Computed values

## tetragonal BaO<sub>2</sub> (No. 139)
r²SCAN+D3 results
ΔH<sub>f</sub>: -2.14 eV/atom
expt.: formation enthalpy -151.9 kcal/mol (single crystal, 298 K)